DFT results

When the reaction O-SiHMe(OEt)* + H2O → O-SiHMe(OH)* + EtOH (co-reactant's ligand exchange; following O-H* + SiHMe(OEt)2 → O-SiHMe(OEt)* + EtOH; the grafted Si is bonded to one O of the surface) on hydroxylated α-cristobalite SiO2(101) (single silanols, 4.9 OH/nm²) (1.63 nm² surface cell) is calculated with transition-state theory on rev-vdW-DF2//r2SCAN+rVV10 (remark: r2SCAN+rVV10 missed its lab check on barriers; a higher saddle may lie on the way), the log10(k/s⁻¹) from the adsorbed state at 300 °C is 2.2 and the log10(k/s⁻¹) from the adsorbed state at 400 °C is 3.5.